First-principles data

Ti2Ga3 (space group Fdd2) was studied in DFT-r2SCAN, where its heat of formation equals -0.50 eV per atom. MnTiV4O12 (space group C2) was studied in r²SCAN+U, where its heat of formation equals -2.48 eV per atom. Within DFT-r2SCAN, AcPtAl2Ge (space group I4mm) is found to have a heat of formation of -0.99 eV per atom. LiBi2Cl7 (space group P-1) was studied in r²SCAN+rVV10, where its heat of formation equals -1.36 eV per atom. Within DFT-r2SCAN, Sr2CaPd8Pt (space group R-3m) is found to have a heat of formation of -0.57 eV per atom. Within r²SCAN+U, AlCrAsO6 (space group P-31c) is found to have a heat of formation of -2.11 eV per atom. Within DFT-r2SCAN, Li3PuSe3 (space group R-3) is found to have a heat of formation of -1.60 eV per atom. TlAg2VS4 (space group I-42m) was studied in DFT-r2SCAN, where its heat of formation equals -0.56 eV per atom. Au7GeBi2 (space group P-4m2) was studied in DFT-r2SCAN, where its heat of formation equals 0.10 eV per atom. Within DFT-r2SCAN, RbLiSeO3·2H2O (space group P1) is found to have a heat of formation of -1.35 eV per atom. TiNi2Cu (space group Pmmn) was studied in DFT-r2SCAN, where its heat of formation equals -0.33 eV per atom. Within DFT-r2SCAN, YbCo6Ge6 (space group P6/mmm) is found to have a heat of formation of -0.18 eV per atom. Mg3AgGa (space group C2/m) was studied in DFT-r2SCAN, where its heat of formation equals -0.12 eV per atom. LaMnPdGe2 (space group I-4m2) was studied in DFT-r2SCAN, where its heat of formation equals -0.80 eV per atom. Within r²SCAN+rVV10, C8H4N8Tl2 (space group C2/c) is found to have a heat of formation of 0.13 eV per atom. C28H28MnN6O12 (space group P-1) was studied in r²SCAN+rVV10, where its heat of formation equals -0.43 eV per atom. BaCaNb4O12 (space group P4/mmm) was studied in DFT-r2SCAN, where its heat of formation equals -3.01 eV per atom. Within DFT-r2SCAN, CaLa6Mg (space group C2/m) is found to have a heat of formation of 0.03 eV per atom. Ba2LaTe3 (space group P-3m1) was studied in r²SCAN+rVV10, where its heat of formation equals -2.00 eV per atom. Within r²SCAN+rVV10, La2AsP (space group P4/mmm) is found to have a heat of formation of -1.82 eV per atom. Within DFT-r2SCAN, SrMnHfN3 (space group P21/m) is found to have a heat of formation of -1.18 eV per atom. Ca3Fe2Zr2SiO12 (space group I41/acd) was studied in r²SCAN+U, where its heat of formation equals -3.13 eV per atom. Hg3Se2S (space group Cmc21) was studied in r²SCAN+rVV10, where its heat of formation equals -0.21 eV per atom. Within r²SCAN+U, K2FeCl2F2 (space group C2/m) is found to have a heat of formation of -2.36 eV per atom. Ti2Ta3Ru (space group P63/mmc) was studied in DFT-r2SCAN, where its heat of formation equals -0.11 eV per atom. C8H12CaN2O8 (space group P21/c) was studied in r²SCAN+rVV10, where its heat of formation equals -0.84 eV per atom. Within DFT-r2SCAN, Sc2Fe2Co15 (space group R-3m) is found to have a heat of formation of -0.09 eV per atom. Pu4PI5 (space group C2/m) was studied in r²SCAN+rVV10, where its heat of formation equals -1.36 eV per atom. Within DFT-r2SCAN, V3Mn2Fe (space group P4/mmm) is found to have a heat of formation of -0.18 eV per atom. C5H4ClGeNOS (space group P21/c) was studied in r²SCAN+rVV10, where its heat of formation equals -0.16 eV per atom. Cu2TaGe (space group P4/mmm) was studied in DFT-r2SCAN, where its heat of formation equals -0.06 eV per atom. K2BaAcF8 (space group I-4m2) was studied in DFT-r2SCAN, where its heat of formation equals -3.50 eV per atom.